Simulation summary

We ran RPBE on r²SCAN geometries on dissolved Ta in WC [P-6m2] (rich limits set by the pure elements or spontaneous vacancies, ignoring other compounds) (remark: the same calculation in r2SCAN missed its lab check) and found that its equilibrium activation energy of diffusion by W vacancies, from its most stable site (W-rich) is 9.64 eV and its equilibrium activation energy of diffusion by W vacancies, from its most stable site (C-rich) is 9.23 eV.